{"formula": "gallium nitride (GaN)", "case": "silver substitutional on gallium", "xc": "r²SCAN with HSE06 band edges", "maximum stable charge state, q_max [e]": 1, "minimum stable charge state [e]": -2}
{"formula": "sinoite (disilicon dinitride oxide)", "case": "rhodium substitutional on silicon", "xc": "DD-RSH-CAM", "remark": "the carriers may be the host's own; a charge may not be stable", "maximum stable charge state, q_max [e]": 3}
{"formula": "zinc telluride (ZnTe)", "case": "interstitial oxygen atom", "xc": "r²SCAN+rVV10 with HSE06 band edges", "remark": "a further charge may be stable; a lower state may be missing", "maximum stable charge state, q_max [e]": 0.00, "minimum stable charge state [e]": -2}
{"formula": "cubic STO", "case": "lanthanum substitutional on strontium", "xc": "DD-RSH-CAM", "remark": "a further charge may be stable; this method missed its lab check", "maximum stable charge state, q_max [e]": 1, "minimum stable charge state [e]": 0.00}